Simulation summary

DFT-HSE06 gives a S-vacancy complex in diamond cubic elemental silicon (charge +1, spin 1/2, about Cs symmetry, nucleus: Si with 4 Si at 2.35 to 2.36 Å, 3.81 Å from the atom with the most spin) (remark: the isotropic part lacks core polarization) a ²⁹Si isotropic hyperfine coupling constant of -25.7 MHz and a ²⁹Si anisotropic hyperfine parameter b (with A∥ = a + 2b) of -4.77 MHz.